DFT results

We ran r2SCAN+rVV10 on a free-standing (001) slab of polar orthorhombic (Pca21) ZrO2 with 6 cation layers (polar c axis, 27 Å² surface cell with 2 H2O adsorbed per face and 1 H⁺ moved from the P+ face to the P− face) (remark: not checked against measurements; sensitive to the arrangement of H; the k-mesh can miss a band edge) and found that its electron affinity from the bulk CBM at the positive polar surface is 1.66 eV and its electron affinity from the bulk CBM at the negative polar surface is 1.14 eV.
When a free-standing (100) film of 3 cation layers cut from polar orthorhombic (Pca21) HfO2 (polar axis c, bare) is calculated with one-shot HSE06 on r2SCAN+rVV10 orbitals and geometries (remark: not checked against measurements; it may have no barrier to the lower form; only metastable; the k-mesh can miss a band edge), the Eea relative to the bulk conduction-band edge (mean of both sides) is 2.11 eV.
When a freestanding Hf0.5Zr0.5O2 membrane with (-111) faces and 5 cation layers, derived from the monoclinic P21/c polymorph (Hf/Zr/Hf/Zr plane sequence, bare faces) is calculated with r2SCAN+rVV10 (remark: not checked against measurements; the k-mesh can miss a band edge), the Eea relative to the bulk conduction-band edge (mean of both sides) is 2.95 eV.